Computed values

Formula & Space group & Theory & B$_0$ [GPa] \\
\hline
NbMn$_4$Mg & F$\bar{4}$3m & MACE-MPA-0 (machine-learned potential) & 146 \\